Simulation summary

According to HSE06, interstitial F in GeAsSe (Pnna) (remark: a lower state may be missing; this method missed its lab check) has a most positive thermodynamically stable charge state of 1 e and a lowest stable charge state q of -1 e.
According to DD-RSH-CAM, substitutional titanium on the scandium site (Ti_Sc) in Al7ScN8 (Cm, No. 8) (ordered alloy) (remark: this method missed its lab check) has a most positive thermodynamically stable charge state of 1 e and a lowest stable charge state q of -1 e.
At the r²SCAN with HSE06 band edges level, Pt on C's site in 4H-SiC (P63mc) (on the 2a site with 4 Si neighbours at a mean 1.89 Å) shows a most positive thermodynamically stable charge state of 2 e and a lowest stable charge state q of 0.00 e.
At the r²SCAN with HSE06 band edges level, substitutional carbon on the oxygen site (C_O) in ZnO (remark: a further charge may be stable) shows a most positive thermodynamically stable charge state of 4 e and a lowest stable charge state q of -1 e.
According to HSE06, the arsenic interstitial (As_i) in gamma-InSe (remark: a lower state may be missing; this method missed its lab check) has a most positive thermodynamically stable charge state of 1 e and a lowest stable charge state q of -1 e.
According to r²SCAN with HSE06 band edges, the molybdenum interstitial (Mo_i) in zinc-blende AlP (F-43m, No. 216) (remark: a lower state may be missing; a charge may not be stable) has a most positive thermodynamically stable charge state of 3 e.
According to HSE06, substitutional zinc on the indium site (Zn_In) in AlIn3As4 (P-43m, No. 215) (ordered alloy) (remark: not checked against measurements) has a most positive thermodynamically stable charge state of 0.00 e and a lowest stable charge state q of -1 e.
According to r²SCAN with HSE06 band edges, B on O's site in Dy2O3 (Ia-3) (remark: a further charge may be stable) has a most positive thermodynamically stable charge state of 5 e.
According to DD-RSH-CAM, substitutional carbon on the tungsten site (C_W) in tungstenite (WS2) (P6_3/mmc, No. 194) has a most positive thermodynamically stable charge state of 0.00 e and a lowest stable charge state q of -2 e.
According to DD-RSH-CAM, As on Hf's site in 1T-HfS2 (P-3m1) (remark: a further charge may be stable; this method missed its lab check) has a most positive thermodynamically stable charge state of 0.00 e and a lowest stable charge state q of -1 e.
At the DD-RSH-CAM level, substitutional sodium on the titanium site (Na_Ti) in cubic TiSrO3 shows a most positive thermodynamically stable charge state of 1 e and a lowest stable charge state q of -3 e.
At the DD-RSH-CAM level, interstitial Cu in CuAu-ordered GaAlAs2 (P-4m2) (an ordered alloy) (remark: a lower state may be missing; this method missed its lab check) shows a most positive thermodynamically stable charge state of 1 e and a lowest stable charge state q of 0.00 e.